[r2SCAN+rVV10] Ru(0001) (clean surface), reaction NiCp2 → C10H9Ni* + H* (by C-H scission; NiCp2 = bis(cyclopentadienyl)nickel) at a full inhibitor layer of aniline (bound by aniline → C6H6N* + ½ H2; 1.9 per nm²), 1.57 nm² periodic slab model: QTAIM charge of the reacting Ru atom at the transition state = 0.10 e, QTAIM charge of the reacting C atom at the transition state = -0.28 e, QTAIM charge of the reacting H atom at the transition state = -0.03 e